First-principles data

Q: What does a mean-field microkinetic model on rev-vdW-DF2 (worse than guessing on published processes) give for Ru thermal ALD on Ru(0001) with Ru(PF3)5 as the precursor and O3 as the co-reactant (doses: 10 Pa for 2 s then 100 Pa for 10 s, with 5 s purges) (remark: this model missed its lab check; no growth of Ru, with solid RuO2 favoured; that may be false, as this functional puts deposition too far uphill)?
A: The net Ru growth per cycle at 100 °C is 0.00 atoms/nm², the net Ru growth per cycle at 200 °C is 0.00 atoms/nm², the net Ru growth per cycle at 300 °C is 0.010 atoms/nm² and the net Ru growth per cycle at 400 °C is 0.024 atoms/nm².